LaPd2AsP (P4/nmm) was studied in DFT-r2SCAN, where its ρλ along the worst axis equals 43.5 ×10⁻¹⁶ Ω m².